formula & case & functional & remark & result \\
\hline
aqueous cleavage of the Si-H bond of Si-H at a corner of a ten-atom cage cut from silicon and capped with H, as on a (111) face (a cluster model of silicon) by HF2⁻ with NH4⁺ & associative mechanism, not the lowest pathway located, 3 additional explicit waters, preformed etchant complex at 1 mol/L & ωB97M-V/C-PCM//B3LYP-D4 & this method missed its lab check & Gibbs free energy barrier at 25 °C (largest rise from the reactants or any preceding minimum) 131.8 kJ/mol \\
pristine GaN (10$\bar{1}$0) facet & Cl atom (bonded to Ga of the surface) of reacted Si2Cl6 (split into Cl4Si2 (on Ga and N) and 2 × Cl (on Ga)), coverage = 1.01/nm2 & HSE06 ΔSCF on r2SCAN+rVV10 geometries & its lab check passed, but had no case like this; other products may be lower & Cl 2p3/2 binding energy (referenced to the vacuum level of the adsorbate-free surface, calibrated to one measured line) 202.69 eV \\
reaction Al(CH3)2Cl* → Al(CH3)2* + Cl* on Al/Sc-terminated Al3Sc(111) precovered with 2.5 (MeCp) per nm² & supercell area of 2.03 nm² & rev-vdW-DF2 & this method missed its lab check on clean surfaces' barriers; the surface itself rearranges; the layer rearranges into a higher form than its reference, and a lower one may exist; may include a further rebuilding of the surface & reaction barrier measured from the adsorbed reactant 0.32 eV; transition-state energy referenced to the vapour-phase reactant -0.60 eV \\
a shorted capacitor of polar (Pca21) Hf0.5Zr0.5O2 (001) between Ti(0001) electrodes & 8 cation planes thick, ordered alloy, hcp Ti strained to fit the film, abrupt single-domain model, polarization counted from cubic fluorite, polarized from bottom to top, with one O moved from the film's outermost layer into the electrode at the bottom interface, one per 79 Å², neutral cell, planes counted from the interface that the polarization points away from & r2SCAN+rVV10 & not checked against measurements; the film became distorted at an interface & out-of-plane polar shift between the cation and anion sublattices at cation layer 2 0.26 Å; out-of-plane polar shift between the cation and anion sublattices at cation layer 3 0.27 Å; out-of-plane polar shift between the cation and anion sublattices at cation layer 4 0.27 Å; out-of-plane polar shift between the cation and anion sublattices at cation layer 5 0.26 Å; out-of-plane polar shift between the cation and anion sublattices at cation layer 6 0.26 Å; out-of-plane polar shift between the cation and anion sublattices at cation layer 7 0.18 Å \\